DFT results

## aminated monoclinic HfO2(001), with 3.8 bridging NH2 and 3.8 bridging OH per nm², etch step *Hf + *NH2 + HF(g) + NH3(g) → *Hf-F + NH3(g) + NH3(g) (HF turning NH2 into NH3, with NH3 as the proton's relay), 1.06 nm² cell
rev-vdW-DF2//r2SCAN+rVV10 results
remark: not checked against measurements; a better way to the gas may need less; the surface is metastable, as it has a lower form
desorption energy of the two gaseous products together: 1.47 eV